one K atom on free-standing graphene with a single C vacancy whose 3 rim atoms are replaced by N, where it lands / r2SCAN+rVV10 / q_Bader(K) 0.88 e / local magnetic moment on the K atom from Hirshfeld partitioning 0.00 Bohr magnetons / total magnetisation 0 Bohr magnetons / shortest K-N distance 2.58 Å
K adatom on free-standing O-doped 1H-MoSe2 monolayer (one upper-face Se replaced by O), adsorbed from above / r2SCAN+rVV10 / q_Bader(K) 0.90 e / shortest K-O distance 2.47 Å